NaTlPu<sub>2</sub>Cl<sub>8</sub> (space group No. 10) was studied in r²SCAN+rVV10, where its total magnetic moment per atom equals 0.00 μB/atom.

Tl2EuP4O12 (space group I-4) was studied in DFT-r2SCAN, where its total magnetic moment per atom equals 0.37 μB/atom.

Within DFT-r2SCAN, MnInTiS<sub>3</sub> (space group No. 63) is found to have a total magnetic moment per atom of 0.00 μB/atom.

Within DFT-r2SCAN, CeAuO (space group No. 129) is found to have a total magnetic moment per atom of 0.29 μB/atom.